Computed values

CH3CH2CH2C* on Mo(110) / rev-vdW-DF2 (remark: this method missed its lab check) / formation energy (against CH4(g) and H2(g)) 1.76 eV
[Fe(HCO3)(OH)(H2O)4]+ in aqueous media, octahedral, sextet, ligand bound by 1 O, protonated at O; ligand, in any protonation state: carbonate / B3LYP-D4/C-PCM with no outer waters / highest harmonic wavenumber 3812 cm-1
β-Ga2O3 (space group C2/m, No. 12), F substitutional on O, charge state +1, on the three-coordinate oxygen site next to two octahedrally coordinated gallium atoms / HSE / on-site force constant of F (softest direction) 3.9 eV/Å² / on-site force constant of F (intermediate direction) 4.4 eV/Å² / on-site force constant of F (stiffest direction) 11.5 eV/Å²
Pd2Si (space group P-62m), stoichiometric crystal / r2SCAN + transition-state theory with r2SCAN vibrations (remark: this method missed its lab check on diffusion in compounds; the crystal distorts easily, so it may depend on the cell; a lower path may exist) / Arrhenius activation energy at 300 °C of the net-transport (not tracer) diffusivity of whole formula units (along c) 1.70 eV / activation volume of the net-transport (not tracer) diffusivity of whole formula units (along c) 0.78 atomic volumes
clean Cu(111), reaction [C4H8S]H* + RuO4 → [C4H8S]ORuO2(OH)* at a full inhibitor layer of butanethiol (bound by BuSH → C4H9S* + ½ H2; 6.1 per nm²), 1.48 nm² surface unit cell / rev-vdW-DF2//r2SCAN+rVV10 (remark: not checked against measurements) / reaction energy (from the separated reactants to the adsorbed products) -0.93 eV
clean Pt(111), reaction Hf(NMe2)4 → C8H23HfN4* + H* (by C-H scission; Hf(NMe2)4 = tetrakis(dimethylamido)hafnium) at a full inhibitor layer of aniline (bound by aniline → aniline*; 1.8 per nm²), less one molecule per cell,, supercell area 1.67 nm², p_gas = 10 Pa / transition-state theory on rev-vdW-DF2//r2SCAN+rVV10 (remark: not checked against measurements; with estimated vibrations) / Arrhenius activation energy of the reaction from the adsorbed state (250 °C) 0.93 eV / log10 of the rate constant of the reaction from the adsorbed state in s⁻¹ (250 °C) 4.1 / log10 of the reverse rate constant in s⁻¹ (250 °C) 7.3 / log10 of the reaction probability per collision (250 °C) -0.3
CH2NCH2* → CH2N* + CH2* on Si-terminated PtSi(011) (lattice parameters b < a < c) / harmonic transition-state theory on rev-vdW-DF2 (remark: this method missed its lab check on barriers) / log10 of the forward rate constant in s⁻¹ (200 °C) 4.4 / log10 of the forward rate constant in s⁻¹ (300 °C) 6.0 / log10 of the forward rate constant in s⁻¹ (400 °C) 7.2 / log10 of the backward rate constant in s⁻¹ (300 °C, per site at unit coverages) 4.9
the aqueous cleavage of the Si-Cl bond of Si(OSiH3)2(OH)-Cl (a cluster model of SiO2 with leftover Cl) by HF, 3 further explicit waters, etchant at 1 mol/L, an alternative to the lowest path found, direct path with no adduct / ωB97M-V/C-PCM//B3LYP-D4 (remark: this method missed its lab check) / Gibbs energy barrier at 25 °C (largest rise from the reactants or any minimum reached first) 54.2 kJ/mol